[GGA-PBEsol] SrGa2PbO6 (R-3), at 3 GPa: electron effective mass m* = 0.37 m₀
[DFT-LDA] PtGeO₂ (P4mm) (remark: doubtful): electron effective mass m* = 0.28 m₀
[GGA-PBEsol] Hf2SnGeO8 (Cmmm), +0.5% biaxial strain in the (001) plane: electron effective mass m* = 0.33 m₀
[LAK] AgCdVO₄ (Pnma), -1.2% axial strain in the [001] direction: electron effective mass m* = 0.94 m₀
[LAK] Ge₈SSe₇ (Pm), -3% isotropic strain within the (001) plane: electron effective mass m* = 0.23 m₀
[GGA-PBEsol] YLuTa2O8 (P2), -1.2% biaxial strain in the (010) plane: electron effective mass m* = 1.69 m₀
[revTPSS] TlReS₄ (I4₁/amd): electron effective mass m* = 0.69 m₀
[PBE+U] HgMnTe₂ (Cm) (remark: doubtful: the gap is so narrow that the bands may be inverted): electron effective mass m* = 0.04 m₀
[GGA-PBEsol] K2WCuF6 (Fm-3m): electron effective mass m* = 0.49 m₀
[DFT-LDA] Ge₄N₄OS (Cm): electron effective mass m* = 0.29 m₀
[GGA-PBE] MgCd4S3Se2 (Cm), on the lattice of MgPb4S3Se2: electron effective mass m* = 0.14 m₀
[SCAN] AlGaO₃ (Cm): electron effective mass m* = 0.42 m₀
[GGA-PBEsol] Bi₂GaSbTe₆, nanosheet (remark: doubtful): electron effective mass m* = 0.14 m₀
[GGA-PBEsol] Cd6S5Se (P3m1): electron effective mass m* = 0.10 m₀
[AM05] ZnSiO₃ (C2/m), -2.25% axial strain in the [010] direction: electron effective mass m* = 0.34 m₀
[GGA-PBEsol] Mg₂BVO₆ (R3), uniaxial [112̄0] strain of -4.5%, laterally clamped (remark: doubtful): electron effective mass m* = 3.11 m₀
[optB88-vdW] SrCaTi₂O₆ (I4̄2m), -4.5% equibiaxial strain in (001), other strain components zero (remark: doubtful): electron effective mass m* = 0.93 m₀
[GGA-PBE] Ga5P2As3 (I-4m2), -2.4% biaxial strain in the (001) plane: electron effective mass m* = 0.31 m₀
[GGA-PBE] Ga₆AlN₇ (C2/m), +1% isotropic strain within the (100) plane: electron effective mass m* = 0.24 m₀
[DFT-LDA] GeBiSbTe₄ (R3̄m): electron effective mass m* = 0.10 m₀
[GGA-PBEsol] rutile SnO2 (P42/mnm), at 8 GPa: electron effective mass m* = 0.20 m₀; vs observed: SnO2 (P42/mnm) at ambient pressure: electron mass = 0.3 m_e (density-of-states)
[GGA-PBEsol] TlCu₂TaS₄ (Ama2), +2.4% isotropic strain within the (001) plane: electron effective mass m* = 0.86 m₀
[GGA-PBE] Cu2CdTiTe4 (I-42m), +1% uniaxial strain along [110], other dimensions held (remark: doubtful: the gap is so narrow that the bands may be inverted): electron effective mass m* = 0.76 m₀
[GGA-PBEsol] 24R-SiC, -3% isotropic strain within the (0001) plane: electron effective mass m* = 0.55 m₀; vs observed: unstrained SiC (alpha, wurtzite, P63mc): electron mass = 0.6 m_e (300 K)
[GGA-PBE] LaYAl2O6 (I-42m), +3% biaxial strain in the (001) plane, other dimensions held: electron effective mass m* = 0.73 m₀
[vdW-DF-C09] BaSrF2Cl2 (R-3m): electron effective mass m* = 0.89 m₀
[DFT-LDA] HfSi₃O₈ (P2), +1.5% equibiaxial strain in (001), other strain components zero: electron effective mass m* = 0.49 m₀
[DFT-LDA] Ge₄SSe₂Te (Pm) (remark: doubtful): electron effective mass m* = 0.24 m₀
[GGA-PBE] GaAlN₂ (P3m1), -3% equibiaxial strain in (0001), other strain components zero: electron effective mass m* = 0.26 m₀
[GGA-PBEsol] Na₃LiCl₄ (P4̄3m): electron effective mass m* = 0.48 m₀
[rev-vdW-DF2] Mg₄ZrSnO₈ (P2/m), +1.5% isotropic strain within the (001) plane: electron effective mass m* = 0.40 m₀
[GLLB-SC] SnSi4Ge5 (I-4), +1% uniaxial strain along [001]: electron effective mass m* = 0.27 m₀